At the r²SCAN level, oxygen-vacancy–nitrogen complex near the interface of an amorphous HfO2 film on amorphous In3GaZn2O8 (0.5 Å deep in a-In3GaZn2O8, measured from interface 1) (remark: one site in one model; a metastable level in HSE06; the glass itself may hold the carrier; the passivant doesn't stay bonded at the defect; includes a wider rearrangement of the stack; its depth differs with its charge; the same calculation in HSE06 missed its lab check) shows a trap energy ET − EV for the +5/+4 transition, with respect to the a-In3GaZn2O8 valence band of 1.07 eV.